Calculated properties

BaLaAuTe3 in Cmcm, (010) surface, ending in Ba over 2 Te, from the bulk band edges; HSE; ionization energy: 3.3 eV
CuMnFeS₄ in P4₁22, (1 1 0) surface, outermost layer half a layer of Cu, subsurface Mn₂Fe₂S₈; r²SCAN; outer atoms move out from slab middle (Cu): -1.93 Å
Li₅TlO₄ in P4₂/nmc, magnesium-for-thallium substitution, under the most favorable growth conditions for the defect; r2SCAN with HSE06 band edges; formation energy with Fermi level in mid gap: 1.41 eV
L12 titanium trialuminide in Pm3̄m, interstitial aluminum (Alᵢ) diffusion, path: the easiest; r2SCAN on a learned potential's paths; migration barrier: 0.11 eV
PtNb8Se20 in C2/m; r2SCAN+rVV10; exfoliation energy: 21.9 meV/Å²; exfoliation energy: 64 meV/atom; layer states at Fermi level: 0.21 per eV per atom; layer work function: 5.13 eV; layer thickness between outermost nuclei: 7.77 Å
AgGeSiP₃ in Cm, chromium-for-germanium substitution, under the most favorable growth conditions for the defect; r2SCAN with HSE06 band edges (remark: further charges may be stable); formation energy with Fermi level at valence band top (charge -1): 1.03 eV; formation energy with Fermi level at valence band top (charge -2): 1.54 eV; formation energy with Fermi level at valence band top (charge -3): 2.51 eV
Hf₂N₂Se in P6₃/mmc, hydrogen at an interstitial site, under the most favorable growth conditions for the defect; r2SCAN with HSE06 band edges; formation energy with Fermi level in mid gap: 1.42 eV
MgGa₂SiN₄ in I4̄2m, magnesium vacancy; r2SCAN with HSE06 band edges (remark: further charges may be stable); transition level above valence band (+1/0): 1.05 eV; transition level below conduction band (+1/0): 3.14 eV; transition level above valence band (-1/-2): 2.08 eV; transition level below conduction band (-1/-2): 2.12 eV
AgMg2AlSe4 in I-42m, Sc on Mg's site; r2SCAN+rVV10 with HSE06 band edges (remark: further charges may be stable); unpaired electrons (charge +1): 0.00; unpaired electrons (charge 0): 1
bixbyite In2O3 in Ia-3, Zn on In's site; HSE (remark: shallow levels aren't counted); lowest stable charge: -1 e
BiCuMgS₃ in P2₁/m, (0 0 1) surface, outermost layer S, subsurface S and Mg; r²SCAN; tensile surface stress averaged over directions: 0.9 N/m
Cu₂HgSiTe₃Se in Cm, (1 1 0) surface, outermost layer half a layer of Hg, subsurface Te, Cu and Se, from the bulk band edges; r2SCAN+rVV10; ionization energy: 4.5 eV
Zr₃Zn₃N in Fd3̄m, dilute Cu impurity; r²SCAN (remark: it replaces Zn); heat of solution at saturation: -0.03 eV; change of volume: -2.1 Å³ per solute atom
antiperovskite La₃InO, (1 1 0) surface, outermost layer half a layer of La, subsurface LaInO; r2SCAN+rVV10; outer atoms move out from slab middle (La): -0.16 Å
KBi₄F₁₃ in I4̄, magnesium-for-bismuth substitution; r2SCAN with HSE06 band edges (remark: further charges may be stable); emission width at 300 K (electron capture at charge 0): 0.99 eV
ordered W₀.₅Mo₀.₅O₃ in Amm2, nickel-for-tungsten substitution; HSE; transition level above valence band (-1/-4): 1.66 eV; transition level below conduction band (-1/-4): 1.07 eV
Rb₂CuTaSe₄ in Fddd, selenium vacancy, under the most favorable growth conditions for the defect; r2SCAN+rVV10 with HSE06 band edges (remark: further charges may be stable); formation energy with Fermi level in mid gap: 2.47 eV
BaAg2GeSeS3 in P1, (11-1) surface, ending in Ag over 2 S, from the bulk band edges; r2SCAN+rVV10; ionization energy: 4.7 eV
β-silicon nitride, hafnium-for-silicon substitution adjacent to a nitrogen vacancy; r²SCAN; transition level above valence band (+3/+1): -0.36 eV; transition level above valence band (+1/0): 1.54 eV; transition level above valence band (0/-1): 2.41 eV; transition level above valence band (-1/-2): 4.18 eV; transition level above valence band (-2/-3): 4.84 eV
MgCdGe₂As₄ in I4̄, germanium-on-magnesium antisite; r2SCAN+rVV10 with HSE06 band edges; transition level above valence band (+2/+1): 0.64 eV; transition level below conduction band (+2/+1): 0.47 eV; transition level above valence band (+1/0): 0.80 eV; transition level below conduction band (+1/0): 0.31 eV
BaCuScTe₂Se in Cmcm, fluorine-for-selenium substitution; r2SCAN+rVV10 with HSE06 band edges (remark: further charges may be stable); transition level above valence band (+1/0): 1.00 eV; transition level below conduction band (+1/0): 0.02 eV
Ag₃NbSe₂S₂ in Cmm2, niobium vacancy; DD-RSH-CAM; transition level above valence band (+1/0): 0.93 eV; transition level below conduction band (+1/0): 2.05 eV; transition level above valence band (0/-1): 1.47 eV; transition level below conduction band (0/-1): 1.50 eV
Heusler Co2MnSb in Fm-3m, (111) surface, ending in Co over Sb; r²SCAN; work function: 3.9 eV
BaGa₂Ge₂O₈ in P2₁/c, hydrogen at an interstitial site; r2SCAN with HSE06 band edges; unpaired electrons (charge +1): 0.00; unpaired electrons (charge 0): 1; unpaired electrons (charge -1): 0.00